Simulation summary

HSEsol+SOC predicts that ScPtAg(100) (space group P4/nmm) (8.7 Å thick film) has a calculated energy gap of 0.00 eV. HSE06 gives CsNaGeF6 (space group C2) a calculated energy gap of 8.33 eV. HISS predicts that Y₂ScIn₃Se₆(010) (space group C2/m) (6.0 Å thick film) has a calculated energy gap of 1.08 eV. r²SCAN gives SrCuSb(112̄0) (space group P6₃/mmc) (6.7 Å thick film) a calculated energy gap of 0.62 eV. HSE06 predicts that Mg2Rh4AlSi (space group P4/mmm) has a calculated energy gap of 0.00 eV. r²SCAN+D3(BJ) predicts that a 2D sheet of Hf₃ZrSeTe₇ (space group Cm) (2-layer-thick film) has a calculated energy gap of 0.00 eV. rev-vdW-DF2 gives a slab model of the (101̄1) surface of W₃Te₄ (~14 Å thick) a calculated energy gap of 0.00 eV. PBEsol gives CaMgIn (space group P-62m) a calculated energy gap of 0.00 eV.